We ran HSE06 with spin-orbit coupling on triclinic Cu₂ZnSiTeSe₃ [P1] and found that its valley splitting at the valence band maximum (HSE06) is 0.000 meV and its HSE06+SOC band gap indirectness (E_dir − Eg) is 0.00 eV.